BEEF-vdW gives the (10-10) surface of Ti5Si [R32] (8.6 Å film) a density of states within about 0.2 eV of the Fermi level of 1.301 states/eV per atom. PBEsol predicts that a (0 0 1)-oriented surface of CaPdIn2 [Cmcm] (7.7 Å film) (remark: doubtful) has a density of states within about 0.2 eV of the Fermi level of 0.626 states/eV per atom. BLYP gives CeRu2P2 [I4/mmm] a density of states within about 0.2 eV of the Fermi level of 1.039 states/eV per atom. HSE06 gives a (1 1 0)-oriented surface of FeRh2Al3 [P4/mmm] (6.2 Å film) a density of states within about 0.2 eV of the Fermi level of 0.252 states/eV per atom, a spin polarisation near the Fermi level of -25.36 % and a largest spin moment on one atom of 2.719 μB. r²SCAN predicts that the (110) surface of HfTe2Cl2 [C2/m] (10.7 Å film) (remark: doubtful) has a density of states within about 0.2 eV of the Fermi level of 0.290 states/eV per atom. PBEsol predicts that a (10-10)-oriented surface of Y2ZrRh3 [P-3m1] (16.3 Å film) has a density of states within about 0.2 eV of the Fermi level of 0.544 states/eV per atom. PBEsol predicts that the (101) surface of Ru2NiAl3 [P4/mmm] (8.4 Å film) has a density of states within about 0.2 eV of the Fermi level of 0.649 states/eV per atom. WC gives B2 VRu [Pm-3m] a density of states within about 0.2 eV of the Fermi level of 1.664 states/eV per atom and a mean Fermi velocity of 3.012 10⁵ m/s. r²SCAN gives a (11-20)-oriented surface of Hf2CSe MAX phase (8.5 Å film) a density of states within about 0.2 eV of the Fermi level of 0.520 states/eV per atom. PBEsol gives Fe6CoPt2Ni [P4mm] a density of states within about 0.2 eV of the Fermi level of 0.839 states/eV per atom, a spin polarisation near the Fermi level of -44.39 %, a shear modulus (Hill average) of 86.31 GPa, a Young's modulus (Hill average) of 228.1 GPa, an elastic constant C11 of 323.1 GPa and an elastic constant C12 of 119.5 GPa. r²SCAN predicts that a (0 0 1)-oriented surface of IrIn2O6 [P42/mnm] (4.9 Å film) has a density of states within about 0.2 eV of the Fermi level of 0.180 states/eV per atom, a spin polarisation near the Fermi level of 23.94 % and a largest spin moment on one atom of 1.173 μB. PBEsol gives a (1 1 0)-oriented surface of V2In [I4/mmm] (4.5 Å film) a density of states within about 0.2 eV of the Fermi level of 1.231 states/eV per atom. LDA predicts that the (110) surface of Fe4Pt3Ni [P4/mmm] (9.4 Å film) has a density of states within about 0.2 eV of the Fermi level of 0.867 states/eV per atom, a spin polarisation near the Fermi level of -53.07 % and a largest spin moment on one atom of 3.142 μB. PBEsol predicts that a (0 0 1)-oriented surface of Pd4Al [P213] (6.6 Å film) has a density of states within about 0.2 eV of the Fermi level of 0.690 states/eV per atom. HSE06 predicts that a (1 0 0)-oriented surface of Co3PtPd2 [C2/m] (16.4 Å film) has a density of states within about 0.2 eV of the Fermi level of 0.338 states/eV per atom, a spin polarisation near the Fermi level of -25.14 % and a largest spin moment on one atom of 2.398 μB. LDA predicts that a (001) film of SrGe (about 10 Å thick, with Ba for the outermost Sr) has a density of states within about 0.2 eV of the Fermi level of 0.642 states/eV per atom.